Simulation summary

r2SCAN on r2SCAN+rVV10 geometries run on freestanding (111)-oriented ZrO2 thin film 3 cation layers thick, cut from the ferroelectric orthorhombic Pca2_1 phase, polar along c, each face carrying 4 H2O per 46 Å² surface cell (remark: not checked against measurements) finished: energy of the uncleaved crystal above the bulk monoclinic phase (space group P21/c) = 50.0 meV per cation
rev-vdW-DF2 run on dissociation of adsorbed cyclo[CCCHCHCHCH] into cyclo[CCCCHCHCH]* and H* on Ir(111) finished: stretched C-H bond length in the TS geometry (bond breaking) = 1.53 angstrom, imaginary frequency of the transition state (magnitude, rigid slab) = 771 cm^-1, total net Bader charge of the adsorbed species in the TS geometry = -0.34 e, ΔE_ZPE‡ for the forward reaction = -0.16 eV
r2SCAN+rVV10 run on fluorinated MgO(111), with 13.1 bridging F per nm², surface area of 0.92 nm² per cell finished: highest occupied state of the slab's upper half relative to the vacuum level = -8.13 eV, vacuum-referenced CBM projected on the upper half of the slab = -1.89 eV
r2SCAN+rVV10 run on one Mn atom on a free-standing 1H-WSe2 sheet missing one complete WSe_6 trigonal prism (remark: not checked against measurements; the empty opening is metastable; the atom falls into the opening, which then holds it; leaving the opening costs more) finished: through-plane migration barrier across the sheet from the landing site = 0.00 eV
r²SCAN run on amorphous In-Ga-Zn oxide (In:Ga:Zn = 2:1:1), Zn atom (neighbours O at 1.95, 1.99 and 2.07 Å; H at 1.61 Å; nearest metal Zn at 2.79 Å; 1.61 Å from the defect) at interstitial H (charge -1; as H on metal; nearest metals Zn at 1.6 Å, In at 2.1 Å, Ga at 2.7 Å, Zn at 2.8 Å and In at 3.2 Å) (remark: not checked against measurements; a learned potential made the glass; usually not the lowest form at this charge; without the cell's charged background, about 0.2 eV higher per unit of positive charge; with the core hole its sign may differ) finished: Zn 1s binding energy shift without final-state effects, relative to the Zn average in the defect-free film = 0.31 eV, initial-state zinc 1s core-electron binding energy minus that of the same atom without the defect = 0.21 eV
RPBE ΔSCF on r2SCAN+rVV10 geometries run on pristine W(110), N atom (bonded to 2 C and Si, and to W of the surface; one of 2 alike) of intact adsorbed SiMe2(NMe2)2, surface coverage 0.88 nm⁻² (remark: its lab check passed, but had no case like this; at best metastable, as a reacted form is lower) finished: N 1s binding energy (referenced to the Fermi level, calibrated to one measured line) = 399.87 eV
CCSD(T)//ωB97X-D3(BJ) run on gas-phase negative ion formation via e⁻ + TaFCl3 → TaFCl2⁻ + Cl (remark: not checked against measurements) finished: thermochemical onset at 0 K = 2.92 eV
r²SCAN run on a-InGaZnO (In:Ga:Zn = 10:1:1), O atom (bonded to 4 In; 3.02 Å from the defect) at an O vacancy holding one H (charge -1; as H on metal; the missing O was bonded to 3 In; nearest metals In at 2.1 Å, In at 2.2 Å, In at 2.3 Å, In at 2.6 Å and In at 3.6 Å) (remark: such values missed their lab check; a learned potential made the glass; it may ionize in a larger cell; metals trap two of the electrons, and in HSE06 such forms are almost never as stable as charge +1) finished: C_Q(¹⁷O) = 1.98 MHz, quadrupole asymmetry parameter η = 0.64
rev-vdW-DF2 run on CH2CHCHO adsorbed on Ni(111) (remark: this method missed its lab check) finished: adsorption energy, with more negative values meaning stronger binding = -1.84 eV, energy of formation from CH4(g), H2O(g) and H2(g) = 2.75 eV
ωB97X-D3(BJ) run on gaseous MoCl2Br3, name: tribromodichloromolybdenum finished: min. Mo-Cl distance (centre to ligand) = 2.168 angstrom, longest center-to-ligand Mo–Cl distance = 2.267 angstrom, min. Mo-Br distance (centre to ligand) = 2.396 angstrom, longest center-to-ligand Mo–Br distance = 2.411 angstrom, smallest angle between two Mo–Br bonds at the same Mo atom = 85 deg, max. bond angle Br-Mo-Br = 135 deg
binary-encounter-Bethe (BEB) theory on Hartree-Fock orbitals with an ωB97M-V threshold run on gaseous NiH(dmap), name: (1-dimethylamino-2-propoxo)hydridonickel (remark: not checked against measurements; its ionization threshold is unsure; Hartree-Fock's electronic state may differ from DFT's) finished: maximum total electron-impact ionization cross section = 18.5 Å², peak position of the electron-impact ionization cross section = 86 eV
transition-state theory on ωB97M-V//PBE0-D3(BJ) run on gas-phase reaction Ta(OMe)5 + NH3 → Ta(NH2)(OMe)4 + MeOH (remark: not checked against measurements; the saddle lies below the separated products; the barrier from the reactants' complex may be much higher) finished: log10 of the pseudo-first-order rate constant in s⁻¹ at 100 Pa of co-reactant and 200 °C = 0.0, log10 of the pseudo-first-order rate constant in s⁻¹ at 100 Pa of co-reactant and 300 °C = 0.3, log10 of the pseudo-first-order rate constant in s⁻¹ at 100 Pa of co-reactant and 400 °C = 0.6